| Compound | Symmetry | System | Theory | Remark | Result |
|---|---|---|---|---|---|
| water-solvated [Pd(NO3)(OH)(H2O)2] complex | - | square planar, singlet, ligand bound by 1 O; ligand, in any protonation state: nitrate | B3LYP-D4/C-PCM with no outer waters | - | bond length from Pd to the ligand's O 2.040 Å; bond length from Pd to hydroxide 1.955 Å; shortest bond length from Pd to water 2.076 Å; longest bond length from Pd to water 2.105 Å |
| α-Al2O3 | R-3c | Cu on Al's site, charge -1, spin 1/2, about C1 symmetry, nucleus: Al with 6 O at 1.84 to 2.00 Å, 2.77 Å from the atom with the most spin | DD-PBE0 on HSE06 geometries | the isotropic part lacks core polarization | isotropic ²⁷Al hyperfine coupling a -2.49 MHz; axial ²⁷Al hyperfine coupling b (A∥ = a + 2b) 0.84 MHz |